{"formula": "wurtzite cadmium oxide", "lab value": "CdO (monteponite, Fm-3m): formation enthalpy = -61.7 kcal/mol (298 K)", "xc": "HSE", "remark": "doubtful: it includes the strain energy of another functional's geometry", "E_f [eV per atom]": -1.03}
{"formula": "KNaOsO4", "sg": "I-4", "xc": "MACE-MPA-0 (machine-learned potential)", "remark": "doubtful: it relaxed to a cell whose proportions differ from the given one's by over 8%", "VRH shear modulus G [GPa]": 2.93, "Hill-averaged Young's modulus [GPa]": 7.66, "stiffness matrix element C11 [GPa]": 15.48, "stiffness matrix element C12 [GPa]": -3.52, "stiffness matrix element C13 [GPa]": 4.99, "stiffness matrix element C33 [GPa]": 22.39}
{"formula": "TaSn", "sg": "P2_13", "xc": "r²SCAN+SOC", "mean density of states in a window of roughly ±0.2 eV centred on EF [states/eV per atom]": 0.336}
{"formula": "Te2As2S", "sg": "R-3m", "xc": "rVV10", "VRH shear modulus G [GPa]": 22.93, "Hill-averaged Young's modulus [GPa]": 57.37, "stiffness matrix element C11 [GPa]": 97.78, "stiffness matrix element C12 [GPa]": 22.63, "stiffness matrix element C13 [GPa]": 22.10}
{"formula": "Zr3Sb", "sg": "Pm-3m", "xc": "GGA-PBEsol", "computed bandgap [eV]": 0.00}
{"formula": "LiZrRhSn", "sg": "F-43m", "case": "-1.5% (001) biaxial strain", "xc": "GGA-PBEsol", "computed bandgap [eV]": 1.35}
{"formula": "MgZnSi2Sb3P", "sg": "P1", "xc": "r²SCAN", "E_f [eV per atom]": -0.13}
{"formula": "BaCu2GeS3Se", "sg": "P1", "xc": "HSE", "computed bandgap [eV]": 1.89}
{"formula": "Hf4Pt3NiGe4", "sg": "R3m", "xc": "HSE", "computed minimum direct band gap [eV]": 1.794}
{"formula": "TaNb2Ru2N5", "sg": "P3m1", "xc": "HSE", "mean density of states in a window of roughly ±0.2 eV centred on EF [states/eV per atom]": 0.625}
{"formula": "Ba3In4O9", "sg": "R-3", "xc": "rVV10", "computed minimum direct band gap [eV]": 1.627}
{"formula": "BeCu2GeTe4", "sg": "I-42m", "xc": "GGA-PBEsol", "atomic volume [A^3/atom]": 25.1}
{"formula": "Cd2Si2PSbAs2", "sg": "C2", "case": "-1% uniaxial strain along [010]", "xc": "r²SCAN", "wavenumber of the lowest-lying optical phonon at the Brillouin zone centre (negative if imaginary) [cm^-1]": 49.53}
{"formula": "K2CdSnS4", "sg": "C2", "case": "uniaxial [010] strain of +0.8%", "lab value": "unstrained K2CdSnS4 (monoclinic): density = 3.209 g/cm³ (X-ray density)", "xc": "r²SCAN", "unit-cell parameter a [Å]": 9.570, "b lattice parameter [Å]": 8.979, "c [Å]": 7.168, "volumetric mass density [g/cm^3]": 3.160, "average nearest-neighbor distance ⟨dNN⟩ [Å]": 2.612, "d_min(K–first shell) [Å]": 3.042}
{"formula": "Ti2VZn", "sg": "P4/mmm", "xc": "r²SCAN", "unit-cell parameter a [Å]": 3.124, "c [Å]": 6.264, "volumetric mass density [g/cm^3]": 5.762, "average nearest-neighbor distance ⟨dNN⟩ [Å]": 2.685}
{"formula": "VAu4", "sg": "I4/mmm", "xc": "HSE", "E_f [eV per atom]": 0.04}